Boltzmann transport at a constant relaxation time (r²SCAN's bands fitted to HSE06's, with spin-orbit coupling) predicts that orthorhombic Ba$_3$Bi$_2$O in Pbam (temperature: 300, bands: hse06, doping: 20) has a Seebeck coefficient with 10²⁰ electrons per cm³ at 300 K from the bands alone of -158 μV/K, a conductivity mass with 10²⁰ electrons per cm³ at 300 K of 0.56 mₑ, a complexity factor with 10²⁰ electrons per cm³ at 300 K of 4.1, a peak power factor with electrons at 300 K for 10 fs of 12.6 μW/(cm K²), a peak power factor with electrons at 300 K for 10 fs along the best axis of 24.1 μW/(cm K²) and a ratio of the best axis's peak power factor with electrons at 300 K to the worst axis's at that doping of 4.3.